Calculated properties

With r2SCAN, on the structure from r2SCAN, of the electrons alone, at long wavelengths, we obtain for CaReN3 in C2/c a refractive index n (r2SCAN) of 2.422 and a birefringence Δn (r2SCAN) of 0.455. Calculations on Cu4TiS4 in I-42m with r2SCAN, on the structure from HSE06, of the electrons alone, at long wavelengths yield a refractive index n (r2SCAN) of 2.948 and a birefringence Δn (r2SCAN) of 0.009. With r2SCAN, on the structure from r2SCAN, of the electrons alone, we obtain for TaO2 in P21/c a refractive index n (r2SCAN) of 3.222 and a birefringence Δn (r2SCAN) of 0.525. With r2SCAN, on the structure from r2SCAN, of the electrons alone, at long wavelengths, we obtain for MgAu(CN)3 in P21/m a refractive index n (r2SCAN) of 1.858 and a birefringence Δn (r2SCAN) of 0.113. Calculations on MgNi(OH)6 in P1 with r2SCAN, on the structure from r2SCAN+rVV10, of the electrons alone yield a refractive index n (r2SCAN) of 2.081 and a birefringence Δn (r2SCAN) of 0.090. Calculations on Hg2O in P-1 with r2SCAN, on the structure from r2SCAN+rVV10, of the electrons alone yield a refractive index n (r2SCAN) of 3.151 and a birefringence Δn (r2SCAN) of 0.702. Calculations on SrAg2SiSe4 in I-42m with r2SCAN, on the structure from HSE06, of the electrons alone yield a refractive index n (r2SCAN) of 2.565 and a birefringence Δn (r2SCAN) of 0.276. Calculations on CuSi2N3 in Cmc21 with r2SCAN, on the structure from HSE06, of the electrons alone, at long wavelengths yield a refractive index n (r2SCAN) of 2.295 and a birefringence Δn (r2SCAN) of 0.022. Calculations on CsCuS in Cmcm with r2SCAN, on the structure from r2SCAN+rVV10, of the electrons alone yield a refractive index n (r2SCAN) of 2.005 and a birefringence Δn (r2SCAN) of 0.325. In the lab, GaN (wurtzite, P63mc) shows a refractive index of 2.5 (298 K, near band gap energy). Calculations on rock-salt GaN with r2SCAN, on the structure from r2SCANh, of the electrons alone, at long wavelengths yield a refractive index n (r2SCAN) of 2.685 and a birefringence Δn (r2SCAN) of 0.000. In the lab, ZnSiAs2 (I-42d) shows a refractive index of 3.19 (chalcopyrite, at 10600 nm). With r2SCAN, on the structure from r2SCANh, of the electrons alone, at long wavelengths, we obtain for chalcopyrite ZnSiAs2 a refractive index n (r2SCAN) of 3.311 and a birefringence Δn (r2SCAN) of 0.030. Calculations on chalcopyrite-type CuPN2 with r2SCAN, on the structure from r2SCANh, of the electrons alone, at long wavelengths yield a refractive index n (r2SCAN) of 2.452 and a birefringence Δn (r2SCAN) of 0.032. Calculations on CuAlSi2As4 in I-4 with r2SCAN, on the structure from HSEsol, of the electrons alone, at long wavelengths yield a refractive index n (r2SCAN) of 3.436 and a birefringence Δn (r2SCAN) of 0.048.